Calculated properties

Formula; System; Theory; Smallest silicon–hydrogen internuclear separation (central atom to ligand) [angstrom]; Center-to-ligand d_max(Si–H) [angstrom]; Distance from central Si to ligand N [angstrom]; Smallest H-Si-H angle (at the central atom) [degrees]; Largest H-Si-H angle (at the central atom) [degrees]; Smallest H-Si-N angle (at the central atom) [degrees]
gaseous SiH3(NSi2H6)⁺; doublet, cation of: trisilylamine (TSA); ωB97X-D3(BJ); 1.474; 1.479; 1.812; 113; 115; 103